Computed values

Ru(0001) (clean surface), C atom (bonded to H, 2 C and Zr; one of 5 alike) of intact adsorbed ZrCp(NMe2)3, adsorbate coverage of 0.99 per nm²
functional: r2SCAN ΔSCF on r2SCAN+rVV10 geometries
remark: not checked against measurements
initial-state part of the C 1s shift (relative to C bonded to H, 2 C and Zr in gaseous ZrCp(NMe2)3, after adding the adsorbate-free surface's work function): 1.99 eV

β-Si₃N₄(0001) with 6.0 OH/nm² and 6.0 NH/nm², reaction O-H* + Hf(NMe2)4 → O-Hf(NMe2)3* + HNMe2 (Hf(NMe2)4 = tetrakis(dimethylamido)hafnium) at a full inhibitor layer of bis(dimethylamino)dimethylsilane (bound by SiMe2(NMe2)2 + H* → SiC4H12N* + C2H7N; 2.0 per nm²), in-plane cell area 1.50 nm²
functional: HSE06-D3(BJ)//r2SCAN+rVV10
remark: not checked against measurements; the separated products may be too high; the slab has a lower form
ΔE, separated reactants → separated products: 0.84 eV

reaction Si(CH3)(OC(CF3)(CHC(CF3)(O)))* → hfac* + SiCH3* on Cu(111), hfac: hexafluoroacetylacetonate
functional: rev-vdW-DF2
remark: not checked against measurements
ΔrE for separately adsorbed species: 0.54 eV

amorphous HfO2 with 6.7 OH per nm², reaction O-H* + Hf(OtBu)4 → O-Hf(OtBu)3* + tBuOH (Hf(OtBu)4 = tetrakis(tert-butoxo)hafnium) at a full inhibitor layer of bis(dimethylamino)dimethylsilane (bound by SiMe2(NMe2)2 + H* → SiC4H12N* + C2H7N; 1.7 per nm²), less one molecule per cell,, 1.19 nm² cell, gas at 10 Pa
functional: transition-state theory on optB88-vdW//r2SCAN+rVV10
remark: not checked against measurements; crowded by its periodic images; one patch of a glass that a learned potential made; with estimated vibrations
kB T² d ln k/dT for the reaction from the adsorbed state at 250 °C: 0.42 eV
log10 of the rate constant from the adsorbed state in s⁻¹ at 250 °C: 5.4

amorphous SiO2 with 4.1 OH per nm², reaction O-H* + MoO2Br2 → O-MoO2Br* + HBr at a full inhibitor layer of acetic acid (bound by AcOH + OH* → C2H3O2* + H2O; 3.4 per nm²), less one molecule per cell,, 1.45 nm² cell
functional: r2SCAN+rVV10
remark: one patch of a glass that a learned potential made; the slab has a lower form
Bader atomic charge of the O atom taking part in the reaction, at the transition state: -1.43 e
Bader atomic charge of the H atom taking part in the reaction, at the transition state: 0.42 e
Bader atomic charge of the Mo atom taking part in the reaction, at the transition state: 2.55 e
Bader atomic charge of the Br atom taking part in the reaction, at the transition state: -0.42 e

amorphous InGaZnO4 (cooled at 270 K/ps), O atom (neighbours Ga at 1.82 Å (which has 5 O), Ga at 1.85 Å (4 O), In at 2.30 Å (6 O), In at 2.62 Å (6 O)), defect-free, quenched sample 2, 1 eV broadening, energy scale calibrated to ZnO's measured peak
functional: r2SCAN with a full core hole
remark: such values missed their lab check; a learned potential made the glass
O K-edge absorption threshold (taken at a cross-section of 0.25 Mb): 532.69 eV
center of mass of the O K-edge XAS spectrum between 528 and 548 eV: 538.56 eV
O K-edge NEXAFS peak position (1st of 2): 534.5 eV
energy of the 2nd of 2 peaks in the O K-edge XANES: 536.8 eV

the gas-phase dissociation HfCl(OMe)2 → HfCl(OMe) + OCH3
functional: r2SCAN-D4//ωB97X-D3(BJ)
remark: not checked against measurements; the spin-orbit correction may lower a closed shell slightly too much
bond dissociation energy D_0: 5.17 eV

3C-SiC (F-43m), O on C's site next to O on C's site, in its lowest form at each charge
functional: DFT-HSE06
remark: not checked against measurements
ΔEf (q = +2, EF = E_VBM) at a hydrostatic volume change ΔV/V0 = -1.5%: 24 meV
ΔEf (q = +2, EF = E_VBM) at a hydrostatic volume change ΔV/V0 = +1.5%: -28 meV
formation energy relative to the unstrained crystal at -2% biaxial strain in the (001) plane, most stable orientation, defect charge +2, Fermi energy at the valence band edge: -56 meV
formation energy relative to the unstrained crystal at +2% biaxial strain in the (001) plane, most stable orientation, defect charge +2, Fermi energy at the valence band edge: 118 meV
E_form(ε = -1%) − E_form(ε = 0), uniaxial σ ∥ [110], q = +2, EF = EV, lowest-energy orientation: 32 meV
E_form(ε = +1%) − E_form(ε = 0), uniaxial σ ∥ [110], q = +2, EF = EV, lowest-energy orientation: -113 meV